When N on O's site next to Zr on Al's site in α-Al2O3 (space group R-3c) (in its lowest form at each charge) is calculated with DD-r2SCAN (remark: the supercell may bias an open shell's anisotropy; not checked against measurements), the lowest principal value of the elastic dipole (positive if it expands the crystal) (charge -1, Fermi level at the valence band top) is 15.8 eV, the middle principal value of the elastic dipole (positive if it expands the crystal) (charge -1, Fermi level at the valence band top) is 30.0 eV and the highest principal value of the elastic dipole (positive if it expands the crystal) (charge -1, Fermi level at the valence band top) is 33.7 eV.
When a N–Ti defect pair (NO–TiHf) in ordered Hf0.5Zr0.5O2 (space group Pc, monoclinic) (chemically ordered alloy, most stable configuration at every charge state) is calculated with DFT-r2SCAN (remark: not checked against measurements), the lowest principal value of the elastic dipole (positive if it expands the crystal) (charge +3, Fermi level at the valence band top) is -3.5 eV, the middle principal value of the elastic dipole (positive if it expands the crystal) (charge +3, Fermi level at the valence band top) is 0.7 eV and the highest principal value of the elastic dipole (positive if it expands the crystal) (charge +3, Fermi level at the valence band top) is 8.7 eV.
We ran DFT-HSE06 on a substitutional Co impurity at the Sn site (CoSn) in rutile SnO2 (ground-state configuration in each charge state) (remark: the spin is unsure; the supercell may bias an open shell's anisotropy; not checked against measurements) and found that its lowest principal value of the elastic dipole (positive if it expands the crystal) (charge +1, Fermi level at the valence band top) is -16.0 eV, its middle principal value of the elastic dipole (positive if it expands the crystal) (charge +1, Fermi level at the valence band top) is -14.9 eV and its highest principal value of the elastic dipole (positive if it expands the crystal) (charge +1, Fermi level at the valence band top) is -10.5 eV.
We ran DFT-r2SCAN on Mg on Al's site next to Ti on Al's site in wurtzite AlN (space group P63mc) (in its lowest form at each charge) (remark: not checked against measurements) and found that its lowest principal value of the elastic dipole (positive if it expands the crystal) (charge 0) is 6.2 eV, its middle principal value of the elastic dipole (positive if it expands the crystal) (charge 0) is 11.5 eV and its highest principal value of the elastic dipole (positive if it expands the crystal) (charge 0) is 11.5 eV.
When an Al–H defect pair (Al_Si–H_i) in Si2N2O (space group Cmc2_1, orthorhombic) (ground-state configuration in each charge state) is calculated with DFT-HSE06 (remark: the pair may not be bound; not checked against measurements), the lowest principal value of the elastic dipole (positive if it expands the crystal) (charge -2, Fermi level at the valence band top) is 3.5 eV, the middle principal value of the elastic dipole (positive if it expands the crystal) (charge -2, Fermi level at the valence band top) is 14.7 eV and the highest principal value of the elastic dipole (positive if it expands the crystal) (charge -2, Fermi level at the valence band top) is 16.8 eV.
We ran DD-r2SCAN on a B–F defect pair (BBe–FO) in wurtzite BeO (space group P6_3mc, hexagonal) (ground-state configuration in each charge state) (remark: not checked against measurements) and found that its lowest principal value of the elastic dipole (positive if it expands the crystal) (charge +1, Fermi level at the valence band top) is -1.9 eV, its middle principal value of the elastic dipole (positive if it expands the crystal) (charge +1, Fermi level at the valence band top) is 1.9 eV and its highest principal value of the elastic dipole (positive if it expands the crystal) (charge +1, Fermi level at the valence band top) is 12.6 eV.
We ran DFT-r2SCAN on a Nb–vacancy defect pair (NbHf–VO) in m-HfO2 (ground-state configuration in each charge state) (remark: the supercell may bias an open shell's anisotropy; not checked against measurements) and found that its lowest principal value of the elastic dipole (positive if it expands the crystal) (charge -1, Fermi level at the valence band top) is -1.7 eV, its middle principal value of the elastic dipole (positive if it expands the crystal) (charge -1, Fermi level at the valence band top) is -1.0 eV and its highest principal value of the elastic dipole (positive if it expands the crystal) (charge -1, Fermi level at the valence band top) is 4.0 eV.
When a Mg–H defect pair (Mg_Si–H_i) in 4H-SiC (ground-state configuration in each charge state) is calculated with DD-r2SCAN (remark: not checked against measurements), the lowest principal value of the elastic dipole (positive if it expands the crystal) (charge +1, Fermi level at the valence band top) is 8.4 eV, the middle principal value of the elastic dipole (positive if it expands the crystal) (charge +1, Fermi level at the valence band top) is 15.3 eV and the highest principal value of the elastic dipole (positive if it expands the crystal) (charge +1, Fermi level at the valence band top) is 16.3 eV.
When a fluorine divacancy (VF–VF) in CaF2 (space group Fm-3m, cubic) (ground-state configuration in each charge state) is calculated with DFT-r2SCAN (remark: the supercell may bias an open shell's anisotropy; not checked against measurements), the lowest principal value of the elastic dipole (positive if it expands the crystal) (charge +1, Fermi level at the valence band top) is 0.8 eV, the middle principal value of the elastic dipole (positive if it expands the crystal) (charge +1, Fermi level at the valence band top) is 0.9 eV and the highest principal value of the elastic dipole (positive if it expands the crystal) (charge +1, Fermi level at the valence band top) is 1.2 eV.
We ran DD-r2SCAN on an Al–Ge defect pair (AlC–GeC) in diamond (C) (ground-state configuration in each charge state) (remark: the pair may not be bound) and found that its lowest principal value of the elastic dipole (positive if it expands the crystal) (charge -1, Fermi level at the valence band top) is 52.8 eV, its middle principal value of the elastic dipole (positive if it expands the crystal) (charge -1, Fermi level at the valence band top) is 65.4 eV and its highest principal value of the elastic dipole (positive if it expands the crystal) (charge -1, Fermi level at the valence band top) is 65.4 eV.
We ran DFT-HSE06 on Ga on Zn's site next to a vacancy of Zn in zinc-blende ZnS (space group F-43m) (in the lowest form on its migration path) (remark: not checked against measurements) and found that its lowest principal value of the elastic dipole (positive if it expands the crystal) (charge -1, Fermi level at the valence band top) is -3.9 eV, its middle principal value of the elastic dipole (positive if it expands the crystal) (charge -1, Fermi level at the valence band top) is -3.8 eV and its highest principal value of the elastic dipole (positive if it expands the crystal) (charge -1, Fermi level at the valence band top) is -3.2 eV.
When Be on B's site next to Be on B's site in BN (space group F-43m) (in its lowest form at each charge) is calculated with DFT-r2SCAN (remark: not checked against measurements), the lowest principal value of the elastic dipole (positive if it expands the crystal) (charge -1, Fermi level at the valence band top) is 6.1 eV, the middle principal value of the elastic dipole (positive if it expands the crystal) (charge -1, Fermi level at the valence band top) is 15.9 eV and the highest principal value of the elastic dipole (positive if it expands the crystal) (charge -1, Fermi level at the valence band top) is 17.8 eV.
When Cl on O's site next to Ga on Zr's site in monoclinic ZrO2 (space group P21/c) (in its lowest form at each charge) is calculated with DFT-HSE06 (remark: not checked against measurements), the lowest principal value of the elastic dipole (positive if it expands the crystal) (charge -2, Fermi level at the valence band top) is 4.8 eV, the middle principal value of the elastic dipole (positive if it expands the crystal) (charge -2, Fermi level at the valence band top) is 12.6 eV and the highest principal value of the elastic dipole (positive if it expands the crystal) (charge -2, Fermi level at the valence band top) is 14.9 eV.
We ran DFT-r2SCAN on a substitutional Ta impurity at the Ge site (TaGe) in rutile GeO2 (ground-state configuration in each charge state) (remark: not checked against measurements) and found that its lowest principal value of the elastic dipole (positive if it expands the crystal) (charge +1, Fermi level at the valence band top) is 9.8 eV, its middle principal value of the elastic dipole (positive if it expands the crystal) (charge +1, Fermi level at the valence band top) is 11.2 eV and its highest principal value of the elastic dipole (positive if it expands the crystal) (charge +1, Fermi level at the valence band top) is 15.0 eV.
We ran DFT-PBEsol on F at an interstitial site (F_i) in cubic TaC (minimum-energy geometry along the jump path) (remark: not checked against measurements) and found that its lowest principal value of the elastic dipole (positive if it expands the crystal) is 15.1 eV, its middle principal value of the elastic dipole (positive if it expands the crystal) is 28.2 eV and its highest principal value of the elastic dipole (positive if it expands the crystal) is 36.3 eV.
We ran DD-r2SCAN on an As–B defect pair (AsGa–BGa) in GaAs (ground-state configuration in each charge state) and found that its lowest principal value of the elastic dipole (positive if it expands the crystal) (charge 0) is -10.4 eV, its middle principal value of the elastic dipole (positive if it expands the crystal) (charge 0) is -8.2 eV and its highest principal value of the elastic dipole (positive if it expands the crystal) (charge 0) is 2.2 eV.